According to GGA-PBE, Tm3YCo2Ga6 [P63/mmc] has a volume of 19.0 Å³/atom.

At the HSE06@PBE level, antifluorite Li2S [Fm-3m] shows a calculated band gap of 4.34 eV.